| Crystal | Symmetry | Method | Result |
|---|---|---|---|
| Ni4Pt5 | I4/mmm | r2SCAN | site moments (Ni) 1.02 μB |
| tribarium dinitride | P-3m1 | r2SCAN+rVV10 | site moments (N) 0.10 μB |
| CaLu2 | Fd-3m | r2SCAN | site moments (Ca) 0.06 μB; site moments (Lu) 0.15 μB |
| Fe2IrAl | F-43m | r2SCAN | site moments (Ir) 0.40 μB; site moments (Al) -0.07 μB |
| CaY2Sc | R3m | r2SCAN | site moments (Ca) -0.07 μB |
| Sr5Ni2Sb | I4/mcm | r2SCAN | site moments (Ni) 0.05 μB |
| Mn3Co2RhAs3 | Amm2 | r2SCAN | site moments (Co) -0.76 μB |
| KPaPuS4 | Imma | r2SCAN+rVV10 | site moments (Pa) 0.93 μB; site moments (Pu) 4.76 μB |